{"compound": "3C-SiC", "space_group": "F-43m", "system": "vanadium (V, which isn't a vacancy) on Si's site, net spin 0 μB at charge +1 and 1 μB at charge 0", "method": "DD-r2SCAN", "remark": "such values missed their lab check", "emission FWHM at 0 K for electron capture in charge state +1 [eV]": 0.43, "luminescence band width at 0 K for capture of a hole by the defect with charge 0 [eV]": 0.41}
{"compound": "H-terminated Si(100)-(2×1) (one H per dimer atom)", "system": "band of the Si-H stretch of SiH bonded to three Si (the lower in wavenumber of 2 such; 3 modes per cell) at the reacting site after the step Si-H* + Hf(MeCp)2Me(OMe) → Si-Hf(MeCp)2(OMe)* + CH4, 1.2 nm² surface cell", "method": "r2SCAN+rVV10", "remark": "the product may have lower forms", "mean harmonic wavenumber weighted by IR intensity [1/cm]": 2140, "anharmonic frequency (Morse estimate) [1/cm]": 2061, "ω_harm (D in place of H) [1/cm]": 1539}
{"compound": "amorphous multicomponent oxide with In, Ga and Zn cations in a mole ratio of 2:1:3", "system": "O atom (bonded to 2 In and 2 Zn; 3.37 Å from the defect) at an O vacancy holding one H (charge -1; as H on metal; the missing O was bonded to 3 In; nearest metals In at 2.1 Å, In at 2.6 Å, In at 2.6 Å, Ga at 2.6 Å and Ga at 3.1 Å)", "method": "r2SCAN", "remark": "not checked against measurements; a learned potential made the glass; the structure isn't a minimum in HSE06; it may ionize in a larger cell; metals trap two of the electrons, and in HSE06 such forms are almost never as stable as charge +1; without the cell's charged background, about 0.2 eV higher per unit of positive charge; with the core hole its sign may differ", "initial-state chemical shift of the O 1s binding energy from its mean in the defect-free film [eV]": -0.27, "O 1s binding energy shift without final-state effects, relative to the same atom in the absence of the defect [eV]": -0.05}
{"compound": "BN", "space_group": "F-43m", "system": "Si on B's site next to a vacancy of B, charge -1, spin 1/2, about Cs symmetry, nucleus: Si with 4 N at 1.62 to 1.74 Å, part of the defect, 3.97 Å from the atom with the most spin", "method": "PBEsol on HSE06 geometries", "remark": "the isotropic part lacks core polarization", "²⁹Si Fermi contact term [MHz]": -2.01, "anisotropic HF interaction constant b for ²⁹Si (defined by A∥ = a + 2b) [MHz]": -0.63}
{"compound": "Si-substituted InSb (F-43m, 3.12% Si occupancy on the Sb site, 4.5×10²⁰ cm⁻³)", "system": "host at its undoped r2SCAN+rVV10 lattice constants, with regularly spaced neutral dopants", "method": "r2SCAN", "remark": "not checked against measurements", "spin–orbit coupling (SOC) contribution to the depth of E_F below the valence band top for the pure host with rigid bands at the same hole density [eV]": 0.161}
{"compound": "a free-standing (010) film of 6 cation layers cut from brookite (Pbca) TiO2", "system": "indexed on a 9.2 × 5.4 × 5.1 Å cell, with 2 H2O taken up on each face per 47 Å² cell", "method": "one-shot HSE06 on r2SCAN+rVV10 orbitals and geometries", "remark": "the same calculation in r2SCAN+rVV10 missed its lab check", "surface energy per unit area (mean of both faces, relative to the crystal and free H2O at 0 K) [J/m2]": 0.21, "adsorption energy per H2O relative to the bare film (negative if favorable) [eV]": -1.026}
{"compound": "S dopant at the coincident-lattice interphase boundary between Ru(0001) and body-centred cubic Ta(110)", "system": "solute coverage 1 atom per 0.76 nm², 6:5 coincidence cell, 19.5° rotation, Ta strained 0.2% and -1.8%", "method": "PBEsol", "remark": "the same calculation in r2SCAN missed its lab check; an idealized interface, with no sites tried inside the Ta; the conductor would break within itself first", "solute-induced change in the work of separation per solute atom in the Rice-Wang model, solute on the Ru side after fracture (negative = embrittling) [eV]": -2.85}
{"compound": "the reaction 2 MoCl4(g) + 8/3 (CH3)2NNH2(g) → Mo2N(s) + 8/3 CH3NCH2(g) + 5/6 N2(g) + 8 HCl(g)", "method": "r2SCAN+rVV10//rev-vdW-DF2", "remark": "this method missed its lab check, putting depositions too far uphill", "electronic contribution to the reaction energy [eV]": 2.51, "reaction Gibbs energy at 200 °C with all gaseous species at partial pressures of 1 bar [eV]": -2.90, "reaction Gibbs energy at 300 °C with all gaseous species at partial pressures of 1 bar [eV]": -3.81, "reaction Gibbs energy at 400 °C with all gaseous species at partial pressures of 1 bar [eV]": -4.73}
{"compound": "F-terminated monoclinic HfO2(001) (7.6 bridging F/nm²)", "system": "F atom (bonded to C; F-C 1.31 Å; one of 2 alike) of intact adsorbed hexafluoroacetylacetone (enol), surface coverage 0.95 nm⁻²", "method": "HSE06 ΔSCF on r2SCAN+rVV10 geometries", "remark": "not checked against measurements; one of several forms of this termination; the surface is metastable, as it has a lower form; at best metastable, as a reacted form is lower", "F 1s chemical shift relative to F bonded to C in gas-phase Hhfac, mean over 3 alike atoms [eV]": -0.25}
{"compound": "aqueous equilibrium [Ni(C2H4NO2)2(H2O)2] + C2H4NO2⁻ ⇌ [Ni(C2H4NO2)3]⁻ + 2 H2O", "system": "ligand, in any protonation state: glycinate", "method": "ωB97M-V/SMD//B3LYP-D4 with no outer waters", "remark": "this method missed its lab check; the method's mean absolute error on like measurements is 9.3 log units", "log stability constant (log₁₀ K) at 25 °C": 9.5, "standard molar Gibbs energy of reaction at 25 °C [kJ/mol]": -54.5}
{"compound": "near-interface V_O for SiO2 on the polar c-plane faces of 4H-SiC", "system": "3.5 Å into the amorphous SiO2 from interface 1, the Si face, (0001), of 4H-SiC against SiO2, total charge 0, reaction: Si-Si + HF → Si-F + H-Si", "method": "r2SCAN + transition-state theory with a kT/h prefactor", "remark": "one path at one site in one model; only one step of a longer route, starting from an intermediate; not checked against measurements", "log₁₀ of the forward reaction rate (s⁻¹) including zero-point energy at 125 °C": 5.6, "log₁₀ of the forward reaction rate (s⁻¹) including zero-point energy at 400 °C": 8.8, "base-10 logarithm of the reverse rate constant (s⁻¹) including zero-point energy at 125 °C": -27.1, "base-10 logarithm of the reverse rate constant (s⁻¹) including zero-point energy at 400 °C": -10.5}
{"compound": "(101)-oriented alpha-cristobalite SiO2 with a silanol number of 4.9 OH/nm2 (all single silanols)", "system": "reaction Y-O-H* + Ti(OMe)4 → Y-O-Ti(OMe)3* + MeOH (next cycle's ligand exchange; following O-H* + YCp3 → O-Y(C5H5)2* + CpH and then O-Y(C5H5)2* + H2O → O-Y(C5H5)(OH)* + CpH and then O-Y(C5H5)(OH)* + H2O → O-Y(OH)2* + CpH; the grafted Y is bonded to three O and one OH of the surface), cell area 1.63 nm²", "method": "transition-state theory on r2SCAN+rVV10", "remark": "this method missed its lab check on barriers; a surface group had already gained or lost an atom, unlike in the equation; the products lie above the transition state; the reference surface relaxed to a lower form; the starting fragment isn't quite the equation's", "log10 k for the surface reaction of the adsorbed reactant (k in s⁻¹, 100 °C)": 1.4, "log10 k for the surface reaction of the adsorbed reactant (k in s⁻¹, 200 °C)": 3.8, "log10 k for the surface reaction of the adsorbed reactant (k in s⁻¹, 300 °C)": 5.3, "log10 k for the surface reaction of the adsorbed reactant (k in s⁻¹, 400 °C)": 6.4}
{"compound": "HfSiO4 (amorphous)", "system": "reaction Si-O + CH3OH → Si-OCH3 + H-O of one molecule with one Si-O bond, one reaction site chosen for a low transition state: 1.6 Å bond, attacked Si 4-fold coordinated by O, leaving O linked to 1 Si and 1 Hf at 151° from the bond", "method": "PBE0-D3(BJ) on r2SCAN+rVV10 geometries", "remark": "barely checked against measurements; a learned potential made the glass; probably about 0.2 eV too low, to judge by coupled cluster on molecules; the search is unsure in glasses with a metal; the attacked bond doesn't fully break", "barrier height ΔE‡ relative to the infinitely separated molecule and glass [eV]": 0.39}
{"compound": "gaseous ZrCl3I", "system": "name: trichloroiodozirconium", "method": "G0W0@ωB97X-D3(BJ)//ωB97X-D3(BJ)", "remark": "not checked against measurements", "binding energy of occupied level 7 counted down from the HOMO, degenerate levels counted once [eV]": 21.1, "binding energy of occupied level 8 counted down from the HOMO, degenerate levels counted once [eV]": 24.8, "binding energy of occupied level 9 counted down from the HOMO, degenerate levels counted once [eV]": 38.9}
{"compound": "interstitial H close to the interface of Al2O3 on the As-terminated (001) surface of GaAs", "system": "4.4 Å into the amorphous Al2O3 from interface 1, the upper As-terminated (001) face of GaAs against Al2O3, bonded to 1 O at charge +1, bonded to 1 Al at charge -1, Fermi level at the VBM of GaAs, against H2 molecules", "method": "HISS", "remark": "one site in one model; not checked against measurements", "E_form(q = +1) [eV]": 0.15}
{"compound": "H-covered Ge(111)", "system": "reaction GeH3SiH3(g) + H* → GeH3* + SiH4(g) (exchange with a surface group; the molecule's Ge atom gives one of its own H atoms to the leaving group, and takes the surface's) at a surface Ge atom, 1.25 nm² cell", "method": "HSE06-D3(BJ)//r2SCAN+rVV10", "remark": "not checked against measurements", "E_a from the adsorbed state [eV]": 1.53, "energy of the transition state above the separated reactants [eV]": 1.17, "reverse barrier height with respect to the products in their adsorbed state [eV]": 1.91, "overall energy barrier including desorption (largest rise from any state to a later one) [eV]": 1.53}
{"compound": "the transition state of the gas-phase oxidative addition Rh(C2H4)2(acac) + GeH4 → RhH(C2H4)2(GeH3)(acac)", "system": "singlet path; acac: acetylacetonate", "method": "ωB97X-D3(BJ)", "imag. freq. (abs. value) [1/cm]": 105, "net Hirshfeld charge on the first reactant moiety [e]": 0.04}
{"compound": "freestanding (-101)-oriented monoclinic ZrO2 (P21/c) thin film with a thickness of 8 cation layers", "system": "NH3 adsorbed on both faces, 3 per 35 Å² on each", "method": "r2SCAN+rVV10", "remark": "not checked against measurements", "cation-plane spacing d(1–2), numbered from the outermost plane, mean of top and bottom [Å]": 1.932, "cation-plane spacing d(2–3), numbered from the outermost plane, mean of top and bottom [Å]": 2.012, "cation-plane spacing d(3–4), numbered from the outermost plane, mean of top and bottom [Å]": 1.995, "cation-plane spacing d(4–5), numbered from the outermost plane, mean of top and bottom [Å]": 1.986}
{"compound": "Mg/Hf co-substituted GaN in the layered hexagonal phase, kept flat, with cation-site fractions of 16.7% and 16.7%, respectively", "system": "pinned to the wurtzite polymorph's (0001) surface mesh, biaxial in-plane strain of +2%, cation disorder from a single Ga32Mg8Hf8N48 SQS", "method": "LDA", "remark": "not checked against measurements", "a-axis lattice constant [Å]": 3.317, "cell length c [Å]": 4.685}
{"compound": "the reaction Ni(tmeda)Cl2(g) + 3/2 [Al(N(CH3)2)3]2(g) → NiAl(s) + 2 Al(N(CH3)2)2Cl(g) + tmeda(g) + 5 CH3NCH2(g) + 5/2 H2(g)", "system": "tmeda: tetramethylethylenediamine", "method": "optB88-vdW//rev-vdW-DF2", "remark": "this method missed its lab check, putting depositions too far uphill", "electronic contribution to the reaction energy [eV]": 7.66, "reaction Gibbs energy at 200 °C with all gaseous species at partial pressures of 1 bar [eV]": 0.16, "reaction Gibbs energy at 300 °C with all gaseous species at partial pressures of 1 bar [eV]": -1.18, "reaction Gibbs energy at 400 °C with all gaseous species at partial pressures of 1 bar [eV]": -2.52}
{"compound": "amorphous In-Ga oxide (In:Ga = 2:1)", "system": "O atom (bonded to 1 In and 2 Ga; 3.41 Å from the defect) at interstitial H (charge +1; as a hydroxyl; nearest metals In at 2.6 Å, Ga at 2.6 Å, In at 2.7 Å, In at 2.8 Å and In at 3.5 Å)", "method": "HSE06 on r2SCAN geometries", "remark": "such values missed their lab check; a learned potential made the glass", "¹⁷O quadrupole coupling C_Q (eQV_zz/h) [MHz]": 4.91}
{"compound": "one Mn atom on free-standing pristine monolayer 1H-WSe2, at 6% biaxial tension", "method": "rev-vdW-DF2 on r2SCAN+rVV10 geometries", "remark": "not checked against measurements; assumes that the spin changes freely", "activation energy for penetration of the sheet from its lowest-energy site [eV]": 1.69}
{"compound": "moly disilicide (MoSi2)", "space_group": "P6222, no. 180", "system": "C40 phase, pure shear stress on the (11-21) plane in the [1-100] direction", "method": "r2SCAN", "remark": "treated as a metal, though r2SCAN gives it a small gap", "lowest q = 0 optic-mode frequency at shear strain γ = 17.5% (negative for an unstable mode) [THz]": 4.84}
{"compound": "Ni2Al3", "space_group": "P-3m1", "system": "Mg migration by the vacancy mechanism, on Al's site, paired with a vacancy of Al", "method": "r2SCAN", "remark": "not checked against measurements; an upper bound; activation energies built on it missed their lab check", "E_m in the (001) plane [eV]": 1.02, "upper bound on the migration barrier for three-dimensional diffusion [eV]": 1.34, "energy of the highest solute–vacancy exchange transition state above the lowest-energy solute–vacancy pair [eV]": 0.26}
{"compound": "AlH(CH3) adsorbed on the Al/Rh-terminated (110) surface of RhAl precovered with Al at 15.8 nm⁻²", "system": "supercell area of 1.01 nm²", "method": "r2SCAN+rVV10//rev-vdW-DF2", "remark": "the same calculation in rev-vdW-DF2 missed its lab check on clean surfaces; the surface itself rearranges; an adsorbed state may be short-lived", "ΔE_form with Al(s) and CH4(g) as reference states [eV]": 0.25}
{"compound": "the reaction SiCl2I* → SiClI* + Cl* on Si-terminated C49-TiSi2(021) (axes a < c < b)", "method": "harmonic transition-state theory on optB88-vdW//rev-vdW-DF2", "remark": "the same calculation in rev-vdW-DF2 missed its lab check on barriers; the surface itself rearranges; a bond is so stretched that an adsorbate may be little more than its pieces; further bonds break past the saddle", "log₁₀ of the forward rate constant k_f (s⁻¹) at 200 °C": 12.3, "log₁₀ of the forward rate constant k_f (s⁻¹) at 300 °C": 12.4, "log₁₀ of the forward rate constant k_f (s⁻¹) at 400 °C": 12.4}
{"compound": "bixbyite scandium sesquioxide", "system": "point defect Re(Sc), substitutional site 8a, coordination number 6 with O ligands, mean bond length at the site 2.12 Å", "method": "HSE06", "remark": "a charge may not be stable", "minimum stable charge q_min [e]": -2}
{"compound": "gas-phase dissociative electron attachment e⁻ + CoCp(chd) → Co(chd)⁻ + Cp", "system": "chd: 1,3-cyclohexadiene", "method": "r2SCAN-D4//ωB97X-D3(BJ)", "remark": "not checked against measurements; the double hybrid and the other functionals disagree; a ground state's spin is unsure", "thermochemical reaction threshold ΔE(0 K) [eV]": 4.01}
{"compound": "the reactant complex of the gas-phase protolysis CoCl2 + (CH3)3CNH2 → Co((CH3)3CNH)Cl + HCl", "system": "quartet", "method": "PW6B95-D3(BJ)//ωB97X-D3(BJ)", "remark": "not checked against measurements", "relative enthalpy ΔH at 298 K (isolated reactants taken as zero) [kJ/mol]": -132.2}
{"compound": "initially bare GaAs(110), after adsorbing 11.8 F per nm²", "system": "removal of one surface atom as GaF(g), 1.35 nm² cell", "method": "rev-vdW-DF2//r2SCAN+rVV10", "remark": "not checked against measurements; a rebuilt layer, which a real surface needn't reach; an upper bound", "removal energy at the easiest site found, with any ligands taken from the surface [eV]": 3.00}
{"compound": "free-standing wz-ZnO(10-10) (bulk space group P6_3mc, thickness of 6 cation layers)", "system": "2×1 cell, bare, doped with 2 N for O and 1 O vacancy per 34 Å² cell, dopants in the middle layers", "method": "r2SCAN+rVV10", "remark": "not checked against measurements; unsure, as the film's gap is nearly or fully closed in r2SCAN+rVV10", "dopant solution energy referenced to NH3 (taken up) and H2O (released) [eV per N]": 3.038, "vacuum-level step change abs(ΔE_vac(doped) − ΔE_vac(undoped)) [eV]": 0.99}
{"compound": "gas-phase abstraction Rh(Me-amd)(CO)2 + Cl → Rh(CH3NC(CH2)NCH3)(CO)2 + HCl", "system": "Me-amd: N,N'-dimethylacetamidinate", "method": "ωB97X-D3(BJ)", "activation entropy at 298 K and 1 bar relative to the separated reactants on the doublet surface [J/(mol K)]": -131.1, "ΔZPE‡ (doublet, relative to separated reactants) [kJ/mol]": -17.2}